BEEF-vdW run on YFeSi (space group P4/nmm), (100) surface, 10.0 Å film finished: density of states within about 0.2 eV of the Fermi level = 0.909 states/eV per atom, spin polarisation near the Fermi level = -40.52 %, largest spin moment on one atom = 1.499 μB
r²SCAN run on LaPdCd (space group P31m), neutral Pd interstitial, 27-atom cell finished: largest shift of a host atom = 0.600 Å
SevenNet-0 (machine-learned potential) run on Pd4Au (space group Immm), neutral Pd-on-Au antisite, 35-atom cell, Pd-rich finished: formation energy = -0.02 eV
BEEF-vdW run on LaCuO3 (space group Ama2), Zr substituting for La, 1 in 8 finished: net spin moment of the cell = 0.999 μB, largest spin moment on one atom = 0.160 μB
HSE06 run on Ca3NbN3 (space group Cmcm), C substituting for N (6-fold site), 1 in 12 (remark: doubtful: the cells may be in different spin or electronic states, so their differences needn't come from the stated change) finished: computed widest gap near the Fermi level = 0.265 eV
r²SCAN run on Y₂PdGe (space group P2₁/m), (100) facet, 10.8 Å film finished: density of states within about 0.2 eV of the Fermi level = 0.254 states/eV per atom
HSE06 run on Sr₂Ca₆IrPd (space group Fm3̄m) finished: density of states within about 0.4 eV of the Fermi level = 0.602 states/eV per atom
PBEsol run on tetragonal scheelite BiVO₄, cobalt atom occupying a bismuth lattice site (Co(Bi)), 1 in 4 finished: net spin moment of the cell = 4 μB, largest spin moment on one atom = 2.714 μB
vdW-DF2 run on CoPt₈ (space group I4/mmm), (100) facet, 4.1 Å film finished: work function = 5.61 eV
vdW-DF-C09 run on ZrFe₁₂ (space group Immm), neutral nitrogen in an interstitial position (Nᵢ), 26-atom cell, Fe-rich (remark: doubtful: it includes the strain energy of another functional's geometry) finished: formation energy = -2.47 eV
HSE06 run on Pt₃Ag₅ (space group P4/mmm) (remark: doubtful: it includes the strain energy of another functional's geometry) finished: formation energy = 0.00 eV per atom
PET-OMAD-S (machine-learned potential) run on Y₃CuAl₃Si₂ (space group P6̄2m) finished: lowest optical phonon at the zone centre (negative if imaginary) = 125.8 cm⁻¹